DFT results

| formula | system | theory | remark | result |
|---|---|---|---|---|
| 1 ML Ge/Si(001)-2×1, otherwise clean | band of the wag of SiH2 bonded to two Ge (one mode per cell) at the reacting site before the step SiH2* → SiH* + H* (bridging neighbouring atoms of two dimers in one row (Ge and Ge)), simulation cell of 2.4 nm² | rev-vdW-DF2 | - | ν̃_harm 598 1/cm |
| (101)-oriented alpha-cristobalite SiO2 with 4.9 Q3 Si-OH surface sites per nm² | band of the Si-O stretch of O bonded to Hf and Si (one mode per cell) at the reacting site before the step O-Hf(C5H5)(NMe2)(OH)* + H2O → O-Hf(C5H5)(OH)2* + HNMe2 (earlier: HfCp(NMe2)3 binds at O-H and loses NMe2 as HNMe2, then H2O replaces the grafted group's NMe2 with OH, releasing HNMe2), simulation cell of 1.6 nm² | rev-vdW-DF2 | such values missed their lab check in r2SCAN+rVV10 | ν̃_harm 995 1/cm |
| hydroxylated m-HfO2(-111) surface (OH coverage: 2.3 nm⁻² terminal, 2.3 nm⁻² bridging) | band of the bend of CH bonded to two C and Hf (the 5th highest in wavenumber of 6 such; 4 modes per cell) at the reacting site after the step O-H* + HfCp2Cl2 → O-Hf(C5H5)2Cl* + HCl, simulation cell of 1.3 nm² | r2SCAN+rVV10 | such values missed their lab check in r2SCAN+rVV10; the product may have lower forms | intensity-weighted average harmonic wavenumber 941 1/cm; harmonic frequency of the deuterated isotopologue (D replacing H) 750 1/cm |
| β-Si3N4(0001) with NH2 and NH coverages of 6.0 and 6.0 nm⁻² | band of the rock of CH3 bonded to Si (the higher in wavenumber of 2 such; 2 modes per cell) at the reacting site after the step N-H* + SiMe2(NMe2)2 → N-SiMe2(NMe2)* + HNMe2, simulation cell of 1.5 nm² | r2SCAN+rVV10 | such values missed their lab check in r2SCAN+rVV10; the product may have lower forms | intensity-weighted average harmonic wavenumber 846 1/cm; harmonic frequency of the deuterated isotopologue (D replacing H) 738 1/cm |
| amorphous InGaZnO4 surface model (OH coverage = 6.9 nm⁻²) | band of the O-H stretch of OH bonded to Al and In (one mode per cell) at the reacting site after the step O-H* + AlMe3 → O-AlMe2* + CH4, simulation cell of 1.2 nm² | GGA-PBEsol | such values missed their lab check in r2SCAN+rVV10; one small patch, and a learned potential made the glass; the product may have lower forms | ν̃_harm 3735 1/cm |
| As1 Ga1 | Cu_Ga–Li_i, charge -1, C3v symmetry, local vibrational mode: the 2nd highest of 2, 2-fold degenerate | PBEsol at r2SCAN's lattice | - | harmonic frequency calculated in the 64-atom host supercell with one k-point 338 1/cm |
| Ga1 N1 | Be_Ga–Vac_N, charge +2, Cs symmetry, local vibrational mode: the 4th highest of 5, in a phonon gap | r²SCAN | its lab check passed, but had no case like this | ν_harm 457 1/cm |